[PBEsol] Sc2TaNbO8 (space group P2): average distance d_avg from Nb to the 6 nearest atoms = 2.003 angstrom, average distance d_avg from Ta to the 6 nearest atoms = 2.002 angstrom
[PBE+D3(BJ)] NbWMo2S8 (space group Pmm2): average distance d_avg from Nb to the 6 nearest atoms = 2.436 angstrom
[PBE] SrTaNb2C6 (space group Cm): average distance d_avg from Nb to the 6 nearest atoms = 2.260 angstrom, average distance d_avg from Ta to the 6 nearest atoms = 2.228 angstrom
[PBE] HfZr4TaNbN7 (space group Cm): average distance d_avg from Nb to the 6 nearest atoms = 2.280 angstrom, average distance d_avg from Ta to the 6 nearest atoms = 2.233 angstrom
[PBEsol] lithium metaniobate (LiNbO3) (space group C2/m): average distance d_avg from Nb to the 6 nearest atoms = 1.985 angstrom
[rev-vdW-DF2] NbMoSn2S5Se3 (space group Cm): average distance d_avg from Nb to the 6 nearest atoms = 2.514 angstrom, average distance d_avg from Mo to the 6 nearest atoms = 2.500 angstrom
[PBE] Zr2NbC3 (space group Immm): average distance d_avg from Nb to the 6 nearest atoms = 2.288 angstrom
[PBEsol] Sr4HfNb3O12 (space group P-1): average distance d_avg from Nb to the 6 nearest atoms = 2.021 angstrom